| compound | space group | system | method | energy of formation [eV/atom] |
|---|---|---|---|---|
| Nb₃TiSi₂Sn₂ | P3̄m1 | P3̄m1 atomic arrangement with 5% mixed pairs | PBEsol | -0.31 |